monoclinic ordered Si<sub>0.25</sub>Ge<sub>0.75</sub>PBr (C2) by rev-vdW-DF2 => energy of mixing from SiPBr and GePBr in the Ima2 structure -14.07 meV/atom